First-principles data

| crystal | space group | system | functional | remark | result |
|---|---|---|---|---|---|
| Co | P63/mmc | in tension along [0001], other stresses relaxed | DFT-PBEsol | past the first instability in PBEsol | lateral strain in the [21̄1̄0] direction at 27.5% elongation -3.3 %; lateral strain in the [21̄1̄0] direction at 30% elongation -3.5 %; lateral strain in the [21̄1̄0] direction at 32.5% elongation -3.6 %; lateral strain in the [21̄1̄0] direction at 35% elongation -3.7 % |
| free-standing (001) slab of polar orthorhombic (Pca21) ZrO₂ with 6 cation layers | - | polarization along c, 1×2 surface cell, positive and negative polar surfaces bearing 2 OH⁻ and 2 H⁺ respectively, Lu-doped (2 on Zr sites, with 1 O vacancy, per 53 Å² cell), dopants in the surface cation layer on the negative side | one-shot HSE06 on r2SCAN+rVV10 orbitals and geometries | not checked against measurements | Lu doping energy relative to bixbyite Lu₂O₃ as reactant and monoclinic ZrO₂ as product -0.250 eV per Lu |
| Ga-Zn-O in the amorphous phase (Ga:Zn at. ratio 5:1) | - | O atom (bonded to 3 Ga at 1.88 to 1.90 Å), defect-free, melt-quenched sample 8 | HSE06 on r2SCAN geometries | such values missed their lab check; a learned potential made the glass | NQCC C_Q for ¹⁷O 6.83 MHz |
| calcium- and niobium-codoped wurtzite GaN, with 8.33% and 4.17% of cation sites occupied, respectively | - | σ = 0, single SQS configuration, Ga₄₂Ca₄Nb₂N₄₈ | HSE06 on r2SCAN+rVV10 geometries | this method missed its lab check | theoretical bandgap energy (counting any defect levels) 2.84 eV |
| alpha-GaN | - | Li–Sc defect pair (LiGa–ScGa), charge -1, spin 1/2, about C1 symmetry, nucleus: Ga with 4 N at 1.93 to 1.95 Å, 1.94 Å from the atom with the most spin, the lower in isotropic coupling's size of 2 such | PBEsol on HSE06 geometries | - | ⁶⁹Ga quadrupolar coupling constant CQ 11.6 MHz; Voronoi spin population of the atom -0.002 electrons |
| amorphous In-Ga oxide (In:Ga = 3:1) | - | O atom (bonded to 4 In; 3.99 Å from the defect) at an O vacancy holding one H (charge +1; as H on metal; the missing O was bonded to 4 In; nearest metals In at 2.2 Å, In at 2.4 Å, In at 2.6 Å, In at 2.7 Å and Ga at 2.9 Å) | LAK on r2SCAN geometries | such values missed their lab check; a learned potential made the glass | NQCC C_Q for ¹⁷O -2.59 MHz |
| uncovered Ta(110) surface | - | reaction F* + H* → HF (ligand's removal by adsorbed hydrogen; following HF → F* + H*), 1.23 nm² supercell | RPBE//r2SCAN+rVV10 | not checked against measurements | barrier height 2.39 eV; reverse barrier from the adsorbed products 0.05 eV; overall reaction barrier, maximum energy rise from any state to a subsequent state, including product desorption 2.39 eV |
| monoclinic HfO₂ | - | Sc–Ti defect pair (ScHf–TiHf), charge 0, spin 1/2, about C1 symmetry, nucleus: O with 2 Hf at 2.15 to 2.23 Å and 1 Sc at 2.19 Å, with the most spin | r2SCAN on HSE06 geometries | a lower, rearranged state exists; in a test radical the isotropic part was over 25% off the all-electron value | a_iso(¹⁷O) -79.3 MHz; ¹⁷O dipolar hyperfine coupling T (A∥ = a_iso + 2T) -101 MHz |
| amorphous Ga2O3 | - | O atom (bonded to 3 Ga; 3.27 Å from the defect) at an O vacancy (charge +2; the missing O was bonded to 3 Ga; nearest metals Ga at 1.9 Å, Ga at 2.1 Å, Ga at 2.4 Å, Ga at 3.5 Å and Ga at 3.5 Å) | DFT-r2SCAN | not checked against measurements; a learned potential made the glass; without the cell's charged background, about 0.2 eV higher per unit of positive charge; with the core hole its sign may differ | O 1s binding energy shift without final-state effects, relative to the O average in the defect-free film 0.10 eV; defect-induced initial-state shift in the O 1s binding energy of the same atom 0.22 eV |
| Ge(001)-(2×1)-H surface | - | reaction SiHCl3(g) + H* → SiHCl2* + HCl(g) (exchange with a surface group; the molecule's Si atom gives one of its own H atoms to the leaving group, and takes the surface's) at a surface Sn atom next to Ge, 2.56 nm² supercell | transition-state theory on RPBE//r2SCAN+rVV10 | not checked against measurements | common logarithm of the barrier-crossing frequency per free site, in s⁻¹, from the gas at 1 Torr and 300 °C -16.9; common logarithm of the barrier-crossing frequency per free site, in s⁻¹, from the gas at 1 Torr and 400 °C -14.0; common logarithm of the barrier-crossing frequency per free site, in s⁻¹, from the gas at 1 Torr and 500 °C -11.8 |
| gas-phase dissociation Sc(NMe2)2(OH)⁺ → Sc(NMe2)(OH)⁺ + NMe2 | - | - | ωB97M-V//ωB97X-D3(BJ) | not checked against measurements | D(0 K) 2.10 eV |
| Hf-O bond-breaking reaction in wet etching of Hf silicate by aqueous H₃PO₄ (cluster model HfF₃-OSi(OH)₃) | - | 3 additional explicit water molecules, 1 M etchant, pathway in which the metal first binds the incoming group | ωB97M-V/C-PCM//B3LYP-D4 | this method missed its lab check; the change with temperature is unreliable; the metal has fewer neighbors than in many solids, so may react far more easily than its film; the metal may hold too few waters; ωB97M-V's barriers on metals are below measured ones; forms with a further bridge, which can be much lower, were left out | per-bond log10 TST rate (rate in s⁻¹) for 1 M etchant at T = 80 °C 5.6; per-bond log10 TST rate (rate in s⁻¹) for 1 M etchant at T = 160 °C 6.9 |
| reaction Ru(CH₃C(O)CHC(CH₂)O)(acac)2* → Ru(acac)2* + CH₃C(O)CHC(CH₂)O* on Ru(101̄1) | - | acac: acetylacetonate | harmonic transition-state theory on RPBE//rev-vdW-DF2 | - | lg(k_rev/s⁻¹) at 300 °C, site-normalised, unit coverages 2.8 |
| homogeneous gas-phase silylation step NiCl₂ + Si₂Cl₆ → Ni(SiCl₃)Cl + SiCl₄ | - | - | ωB97M-V//ωB97X-D3(BJ) | - | Eckart tunneling coefficient at the highest-lying TS of the triplet channel at 100 °C 1; Eckart tunneling coefficient at the highest-lying TS of the triplet channel at 200 °C 1; Eckart tunneling coefficient at the highest-lying TS of the triplet channel at 300 °C 1; Eckart tunneling coefficient at the highest-lying TS of the triplet channel at 400 °C 1 |
| PtAl₂ | Fm3̄m | cubic fluorite phase, [221] tensile loading, zero lateral and shear stresses | DFT-r2SCAN | past the first instability in r2SCAN | σ_true at 12.5% tensile strain 13.3 GPa; σ_true at 15% tensile strain 15.1 GPa; σ_true at 17.5% tensile strain 16.2 GPa; σ_true at 18.8% tensile strain 16.5 GPa; σ_true at 20% tensile strain 16.7 GPa; σ_true at 22.5% tensile strain 18.0 GPa |
| overlayer of CH₃C on Al-terminated NiAl(100) | - | supercell area of 1.0 nm² | RPBE//rev-vdW-DF2 | not checked against measurements; a forced packing, past saturation | adsorbate formation energy averaged over the layer, 12.1 nm⁻², with chemical potentials set by CH₄(g) and H₂(g) 4.25 eV |
| shorted metal-insulator-metal capacitor with WSi₂(110) electrodes and a wurtzite Al₀.₈₆Sc₀.₁₄N(0001) dielectric | - | 8 cation planes thick, ordered alloy with zigzag chains of the rarer cation, tetragonal WSi2 strained to fit the film, abrupt single-domain model | RPBE on r2SCAN+rVV10 geometries | not checked against measurements; the electrode is strained by up to 7.7%; an electrode reconstructed | normal component of the electric field within the film (negative if directed against the polarisation) 2.3 MV/cm |
| N-doped Si₃Ge (P-4m2, 3.12% of Ge sites substituted, 3.8×10²⁰ cm⁻³) | - | ordered alloy, periodic array of neutral dopants, at the undoped r2SCAN lattice, site symmetry m | DFT-r2SCAN | not checked against measurements; another form is close in energy, and other methods may prefer it | ⟨Δa/a⟩ expected on full cell relaxation -0.252 %; relative change in lattice parameter c on relaxing the cell -0.232 %; in-plane lattice strain (⊥ c) on relaxing the cell -0.261 %; Δa/a per unit doping concentration -6.68 Å³; theoretical energy gap change attributable purely to doping-induced lattice strain -0.018 eV |
| In-Zn-O in the amorphous phase (In:Zn at. ratio 1:2) | - | O atom (bonded to 4 Zn; 2.85 Å from the defect) at interstitial H (charge -1; as H on metal; nearest metals Zn at 1.9 Å, In at 1.9 Å, Zn at 1.9 Å, Zn at 3.2 Å and Zn at 3.2 Å) | DFT-r2SCAN | such values missed their lab check; a learned potential made the glass; usually not the lowest form at this charge; includes a lasting rearrangement of the glass | NQCC C_Q for ¹⁷O -1.69 MHz; quadrupolar asymmetry parameter ηQ 0.55 |
| the gas-phase ligand exchange SnH3Cl + SiH4 → SnH4 + SiH3Cl | - | - | PW6B95-D3(BJ)//ωB97X-D3(BJ) | not checked against measurements | enthalpy of activation at 298 K (singlet pathway, from separated reactants) 145.6 kJ/mol |
| surface reaction IrH(PF₃)₄_ads → Ir(PF₃)₄_ads + H_ads on Ir(111) with 5.0 × 10¹⁴ cm⁻² of preadsorbed O | - | supercell area of 1.61 nm² | r2SCAN+rVV10//rev-vdW-DF2 | the same calculation in rev-vdW-DF2 missed its lab check on clean surfaces' barriers; the saddle is mainly another motion than the bond's breaking | intrinsic activation energy of the surface step, from the adsorbed reactant 0.05 eV |
| the reaction Ni(CH2CHCH2)(Cp)* → Ni(Cp)* + CH2CHCH2* on Ni-terminated δ-Ni2Si(100) (axes b < a < c) precovered with 4.8 I per nm² | - | 1.05 nm² cell | harmonic transition-state theory on RPBE//rev-vdW-DF2 | a lower path may have been missed; DFT didn't follow the whole path; may be too fast, as any rise to the separated fragments isn't counted; the reactant is unbound in this method, so this means little | decadic logarithm of the forward rate coefficient in s⁻¹ at 200 °C -3.5; decadic logarithm of the forward rate coefficient in s⁻¹ at 300 °C -0.8; decadic logarithm of the forward rate coefficient in s⁻¹ at 400 °C 1.1 |
| m-ZrO₂ | - | substitutional Cl impurity at the O site (ClO), on O bonded to 3 Zr at 2.09 Å on average, magnetization 1 μB per cell at charge +2 and 0 μB per cell at charge +1 | HISS | one charge is never the lowest (negative U); from an extrapolated curve; such barriers missed their lab check, and real ones can be far lower | electron capture barrier from Marcus theory (initial charge state +2) 2.49 eV |
| In-adatom-stabilized clean InN(0001)-(2×2) surface | - | reaction N2H4(g) → N2H3* + H* (dissociative adsorption; N2H3 goes to the In rest atom and H to the In adatom) at an adatom and the nearest rest atom (bare In and bare In), 1.30 nm² supercell | transition-state theory on RPBE//r2SCAN+rVV10 | r2SCAN+rVV10 missed its lab check on barriers; its electronic state is in doubt | common logarithm of the barrier-crossing frequency per free site, in s⁻¹, from the gas at 1 Torr and 400 °C -1.6; common logarithm of the barrier-crossing frequency per free site, in s⁻¹, from the gas at 1 Torr and 550 °C -1.0; common logarithm of the barrier-crossing frequency per free site, in s⁻¹, from the gas at 1 Torr and 700 °C -0.6 |